Computed values

Zn4MnS5 (space group P3m1, no. 156) by r²SCAN -> bulk modulus 74 GPa